DFT results

According to DFT (r2SCAN), the Si-terminated fluorite CoSi2(111) / C11b WSi2(110) junction (listed from the bottom up, matched at 4:3 surface cells, strained by up to 2.3%, close-packed rows parallel) (remark: an idealized interface) has an interlayer spacing (between the lower CoSi2 and the upper WSi2) of 2.13 Å, a shortest Si-Si distance (between the lower CoSi2 and the upper WSi2) of 2.34 Å, a closest contact between silicon in the CoSi2 below and tungsten in the WSi2 above of 2.49 Å, a closest contact between cobalt in the CoSi2 below and silicon in the WSi2 above of 2.46 Å and a closest contact between cobalt in the CoSi2 below and tungsten in the WSi2 above of 2.92 Å.
According to DFT (r2SCAN), the Al-terminated θ-CuAl2(110) / CsCl-type RhAl(110) junction (listed from the bottom up, matched at 5:8 surface cells, strained by up to 0.4%, each crystal's close-packed rows turned from the last one's by 22°) (remark: an idealized interface) has an interlayer spacing (between the lower CuAl2 and the upper RhAl) of 2.06 Å, a shortest Al-Al distance (between the lower CuAl2 and the upper RhAl) of 2.55 Å, a closest contact between aluminum in the CuAl2 below and rhodium in the RhAl above of 2.41 Å, a closest contact between copper in the CuAl2 below and aluminum in the RhAl above of 2.59 Å and a closest contact between copper in the CuAl2 below and rhodium in the RhAl above of 2.72 Å.